DFT results

| crystal | space group | case | functional | remark | result | lab value |
|---|---|---|---|---|---|---|
| AgTiTe2 | P-3m1, No. 164 | - | optB86b-vdW | the magnetic order is undecided | net moment 0.24 μB/atom | - |
| Mn3Se2Br2 | Imma | - | r2SCAN+rVV10 | - | density 4.74 g/cm³; cohesive energy 3.65 eV/atom | - |
| LiBAs2 | Pm | no spin | r2SCAN meta-GGA | - | bulk modulus 58 GPa | - |
| EuRe4B4 | P42212 | - | r2SCAN meta-GGA | - | theoretical band gap 0.00 eV | - |
| Ba4Cu3SnO9 | Pm-3n, No. 223 | - | r2SCAN meta-GGA | - | net moment 0.00 μB/atom | - |
| VPO4·H2O | C2/c, No. 15 | - | r2SCAN+rVV10 | - | net moment 0.22 μB/atom | - |
| SrCaP4O12 | C2 | - | HSE06 hybrid DFT | - | theoretical least direct gap 7.41 eV; density 2.82 g/cm³; energy above competing phases 24 meV/atom | - |
| LuBiF6 | Cmme, No. 67 | - | r2SCAN meta-GGA | - | density 7.49 g/cm³; cohesive energy 4.94 eV/atom | - |
| gamma-Fe2SiO4 | Fd-3m | - | r2SCAN+U | - | density 4.82 g/cm³ | density = 4.85 g/cm³ (spinel) |
| NiHf2Te2 | R-3m, No. 166 | - | GGA-PBE | - | energy of formation -0.43 eV/atom | - |
| Ba3LaAcSb2Se3 | R3m, No. 160 | - | r2SCAN+rVV10 | - | energy of formation -2.00 eV/atom | - |
| LiVP2O7 | P2_1, No. 4 | - | r2SCAN+U | - | volume 11.8 Å³/atom | - |
| Na3ScO3 | C2/m, No. 12 | - | r2SCAN meta-GGA | - | net moment 0.00 μB/atom | - |
| MgB2C2 | P-3m1, No. 164 | - | HSE06 hybrid DFT | - | energy of formation 0.00 eV/atom | - |
| hexagonal K3Bi | P6_3/mmc, No. 194 | - | GGA-PBE | - | density 2.90 g/cm³; energy above competing phases -167 meV/atom; cohesive energy 1.67 eV/atom; states at Fermi level 0.02 per eV per atom | density = 2.98 g/cm³ |
| CoRuBr6 | C2 | - | r2SCAN+U | - | energy of formation -0.50 eV/atom | - |